Crystal  Case  Functional  Remark  Layer-projected weight of the valence band maximum (VBM) on layer 6 from the bottom [%]  Conduction-band minimum (CBM) located 0.56 of the way from Γ to K, measured from the upper-surface vacuum level [eV]  Fraction of the CBM state localized on layer 1 from the bottom [%]  Fraction of the CBM state localized on layer 2 from the bottom [%]  Fraction of the CBM state localized on layer 3 from the bottom [%]  Fraction of the CBM state localized on layer 4 from the bottom [%]
WSe2, 6 layers, stacked AbA BcB CaC BcB AbA BcB  stacking notation starts at the bottom, capitals mark anions  rev-vdW-DF2 with spin-orbit coupling  not checked against measurements  1  -4.137  5  10  14  26